Simulation summary

one adsorbed Sn atom on an Os(0001) substrate | DFT (PBEsol) (remark: the same calculation in r2SCAN+rVV10 missed its lab check on metal adatoms) | adsorption energy relative to the free atom (negative = bound) -4.848 eV
a single Y adatom on Co(0001) | r2SCAN+rVV10 (remark: this method missed its lab check on metal adatoms) | adsorption energy relative to the free atom (negative = bound) -5.347 eV
one adsorbed F atom on an Zr(0001) substrate | RPBE (remark: not checked against measurements; the program warned about an electronic state; the slab's magnetism may be an artefact) | adsorption energy relative to the free atom (negative = bound) -6.136 eV
a single H adatom on Au(100) | DFT (PBEsol) (remark: not checked against measurements) | adsorption energy relative to the free atom (negative = bound) -2.435 eV
one adsorbed Zr atom on an Ag(111) substrate | r2SCAN+rVV10 (remark: this method missed its lab check on metal adatoms) | adsorption energy relative to the free atom (negative = bound) -2.964 eV
a single P adatom on Pt(100) | r2SCAN+rVV10 (remark: not checked against measurements) | adsorption energy relative to the free atom (negative = bound) -6.803 eV
one adsorbed In atom on an Al(100) substrate | DFT (PBEsol) (remark: the same calculation in r2SCAN+rVV10 missed its lab check on metal adatoms) | adsorption energy relative to the free atom (negative = bound) -2.766 eV
one adsorbed Na atom on an W(110) substrate | r2SCAN+rVV10 (remark: this method missed its lab check on metal adatoms) | adsorption energy relative to the free atom (negative = bound) -2.402 eV
one adsorbed N atom on an Re(0001) substrate | RPBE (remark: not checked against measurements) | adsorption energy relative to the free atom (negative = bound) -6.247 eV
single Rh adatom on TiN(111), with a full layer of O in the places of the next N, and H on one O in three | RPBE (remark: the same calculation in r2SCAN+rVV10 missed its lab check on metal adatoms; a lower site may have been missed; the adatom is metastable, as it's lower once it enters or rearranges the surface; it has partly or wholly broken a bond of the surface; an idealized termination) | adsorption energy relative to the free atom (negative = bound) -1.873 eV
a single Ru adatom on Ir(111) with a quarter monolayer of C | r2SCAN+rVV10 (remark: this method missed its lab check on metal adatoms; the added element's arrangement is assumed) | adsorption energy relative to the free atom (negative = bound) -7.229 eV
one Ni adatom on the H-saturated 4H-SiC(0001) surface, a single H on each topmost Si atom | r2SCAN+rVV10 (remark: this method missed its lab check on metal adatoms) | adsorption energy relative to the free atom (negative = bound) -2.872 eV